Calculated properties

- PbIn5Cu4Ti6 (Amm2): r2SCAN+rVV10 electronic DOS in a window of about ±0.4 eV centered on the Fermi energy 0.675 states/eV per atom
- Pd4La3 (R-3), neutral interstitial O, supercell size: 28 atoms: HISS electronic DOS in a window of about ±0.4 eV centered on the Fermi energy 0.426 states/eV per atom
- B7N5P2 (R3m), Si substituting for B (site 5 of 7), 3.57% Si: hybrid DFT (HSE06) (remark: doubtful: the cell isn't fully relaxed) electronic DOS in a window of about ±0.4 eV centered on the Fermi energy 0.070 states/eV per atom
- Pd2InO4 (I41/a), neutral In vacancy, 28-atom cell: hybrid DFT (HSE06) electronic DOS in a window of about ±0.4 eV centered on the Fermi energy 0.408 states/eV per atom
- LaPt2B (P3212), Sr substituting for La, 1 in 9: TM electronic DOS in a window of about ±0.4 eV centered on the Fermi energy 0.305 states/eV per atom
- Co12NbTa3 (P-6m2), neutral antisite Ta on the Co sublattice (next to 8 Co, 1 Nb and 3 Ta), supercell size: 48 atoms: r2SCAN+rVV10 electronic DOS in a window of about ±0.4 eV centered on the Fermi energy 0.832 states/eV per atom
- SrSn3 (R-3m), Y substituting for Sr (site 1 of 2), 1 in 8: DFT (PBEsol) electronic DOS in a window of about ±0.4 eV centered on the Fermi energy 0.469 states/eV per atom
- Zr2C (dizirconium carbide) (P-3m1): DFT (LDA) electronic DOS in a window of about ±0.4 eV centered on the Fermi energy 0.857 states/eV per atom
- GaCu2BaS4 (I-42m): DFT (PBEsol) electronic DOS in a window of about ±0.4 eV centered on the Fermi energy 0.403 states/eV per atom
- τ-MnAl (P4/mmm): hybrid DFT (HSE06) electronic DOS in a window of about ±0.4 eV centered on the Fermi energy 0.397 states/eV per atom, spin polarization P close to the Fermi level -46.79 %, maximum atom-resolved spin moment 3.666 μB; vs observed: MnAl (τ, P4/mmm): ordered moment 1.94 μB (for Mn)
- ReMoS3Se (Pmm2): rVV10 electronic DOS in a window of about ±0.4 eV centered on the Fermi energy 0.517 states/eV per atom
- β-elemental mercury, neutral interstitial He, supercell size: 32 atoms: DFT (r2SCAN) electronic DOS in a window of about ±0.4 eV centered on the Fermi energy 0.150 states/eV per atom